DFT results

Q: What does r2SCAN give for ZrTa2WC4 (space group C2/m)?
A: The bulk modulus K is 316 GPa.

Q: What does PET-OMat-S (machine-learned potential) give for Pd2NbZr3 (space group P4/mmm, #123)?
A: The bulk modulus K is 125 GPa.

Task: estimate the PBEsol result for Hf2TiN2 (space group C2/m).
Answer: bulk modulus K 218 GPa

Q: What does PET-OMat-S (machine-learned potential) give for Li2MgSiS4 (space group I-42m, #121)?
A: The bulk modulus K is 44 GPa.

Q: What does r2SCAN give for RhFeBaP2 (space group I-4m2, #119)?
A: The bulk modulus K is 98 GPa.

Q: What does PET-OMat-S (machine-learned potential) give for Al3PtRu4Ti2 (space group R3m, #160)?
A: The bulk modulus K is 204 GPa.

Task: estimate the MACE-MPA-0 (machine-learned potential) result for ZnIrZr2 (space group P21/m, #11).
Answer: bulk modulus K 122 GPa

Q: What does PET-MAD-S 1.6 (machine-learned potential) give for InSc2N (space group P63/mmc, #194)?
A: The bulk modulus K is 89 GPa.

Q: What does SevenNet-0+D3(BJ) (machine-learned potential) give for LaNa3Cl6 (space group R-3, #148)?
A: The bulk modulus K is 21 GPa.

Task: estimate the PBEsol+D3(BJ) result for Ga2AsBi (space group I-42d).
Answer: bulk modulus K 60 GPa

Q: What does SevenNet-l3i5 (machine-learned potential) give for PdCo4 (space group R-3m, #166)?
A: The bulk modulus K is 195 GPa.

Q: What does PBEsol give for Mo2CrCN2 (space group P-6m2, #187)?
A: The bulk modulus K is 374 GPa.